formula & system & method & shortest adsorbate–surface Cl–Hf distance [angstrom] \\
\hline
atomic Cl adsorbed on bare monoclinic HfO2(-111) & coverage 0.76 per nm² & r2SCAN+rVV10 & 2.53 \\